DFT results

GLLB-SC run on MgO, uniaxially strained by +1.5% along [110] finished: directionally averaged hole effective mass (harmonic mean) = 1.179 m_0
rev-vdW-DF2 run on ZrSiC₂ [P3m1, trigonal] (remark: doubtful: the gap is so narrow that the bands may be inverted) finished: directionally averaged hole effective mass (harmonic mean) = 0.223 m_0
PBE run on HfSi₂O₆ [C222, orthorhombic], uniaxially strained by +1% along [010] (remark: doubtful) finished: directionally averaged hole effective mass (harmonic mean) = 2.044 m_0
LDA run on Al₅BN₆ [P3m1, trigonal] finished: directionally averaged hole effective mass (harmonic mean) = 0.855 m_0
GFN1-xTB (tight binding) run on HfGeSi₄N₈ [I4̄, tetragonal], uniaxially strained by +1.5% along [001] (remark: doubtful) finished: directionally averaged hole effective mass (harmonic mean) = 6.388 m_0
GLLB-SC run on SnSi5C6 [P3m1] finished: directionally averaged hole effective mass (harmonic mean) = 0.626 m_0
PBE+D3(BJ) run on AsTaCl8 [P2] (remark: doubtful) finished: directionally averaged hole effective mass (harmonic mean) = 2.099 m_0
LDA run on ordered In₀.₂Ga₀.₈N [R3m, rhombohedral], +1.5% isotropic strain within the (0001) plane finished: directionally averaged hole effective mass (harmonic mean) = 0.425 m_0, E_strain = 6.273 meV per atom, average of the two in-plane principal stresses (tension taken as positive) = 5.706 GPa
SCAN run on CdMnSSe [Cm] finished: directionally averaged hole effective mass (harmonic mean) = 0.333 m_0, maximum local spin moment = 4.426 Bohr magnetons
r2SCAN run on Cd2Mg2ZnTe5 [R3m] finished: directionally averaged hole effective mass (harmonic mean) = 0.321 m_0
PW91 run on cubic perovskite YAlO₃ finished: directionally averaged hole effective mass (harmonic mean) = 0.756 m_0
r2SCAN+D3(BJ) run on Au5HI4 [I4/mmm] finished: directionally averaged hole effective mass (harmonic mean) = 0.361 m_0
PBEsol run on Ge₃Zn₅O₈ [Pm, monoclinic] (remark: doubtful) finished: directionally averaged hole effective mass (harmonic mean) = 1.608 m_0
PBEsol run on Ga₅AlN₆ [R3, rhombohedral], -2.4% isotropic strain within the (0001) plane finished: directionally averaged hole effective mass (harmonic mean) = 0.523 m_0, E_strain = 18.66 meV per atom, average of the two in-plane principal stresses (tension taken as positive) = -11.36 GPa
PBE+D3 run on In₂AlP₂As [P3m1, trigonal] finished: directionally averaged hole effective mass (harmonic mean) = 0.128 m_0, shear modulus (VRH average) = 32.36 GPa, Young's modulus E in the Hill approximation = 83.15 GPa, stiffness matrix element C11 = 113.6 GPa, stiffness matrix element C12 = 42.03 GPa
r2SCAN run on KLuZr₂O₆ [Pmm2, orthorhombic] (remark: doubtful) finished: directionally averaged hole effective mass (harmonic mean) = 2.693 m_0
PBEsol run on HfSi₃C₄ [P3m1, trigonal], at a pressure of 1.5 GPa finished: directionally averaged hole effective mass (harmonic mean) = 0.366 m_0
RPBE run on Si₂As₃PO₁₄ [P1, triclinic], +2% isotropic strain within the (001) plane finished: directionally averaged hole effective mass (harmonic mean) = 2.407 m_0
PBE run on ScBiAl₂O₆ [R3, rhombohedral], uniaxial [0001] strain of +1.6%, laterally clamped finished: directionally averaged hole effective mass (harmonic mean) = 1.809 m_0, E_strain = 1.663 meV per atom, σ_uniaxial (tensile > 0) = 3.567 GPa
LDA run on ordered ScIn₀.₅Ga₀.₅O₃ [R3, rhombohedral], uniaxially strained by +3% along [11̄00] (remark: doubtful) finished: directionally averaged hole effective mass (harmonic mean) = 1.851 m_0
PBEsol run on ZrGeO₄ [P2₁/c, monoclinic] finished: directionally averaged hole effective mass (harmonic mean) = 1.925 m_0
r2SCAN run on SnWO₅ [Pmn2₁, orthorhombic] finished: directionally averaged hole effective mass (harmonic mean) = 2.400 m_0
PBEsol run on Pb₂HfSnO₆ [I4mm, tetragonal], in the unit cell of Pb₂HfTiO₆ finished: directionally averaged hole effective mass (harmonic mean) = 0.556 m_0
LDA run on MgCd₂Zn₃O₆ [Cm, monoclinic], +2.4% isotropic strain within the (100) plane finished: directionally averaged hole effective mass (harmonic mean) = 0.364 m_0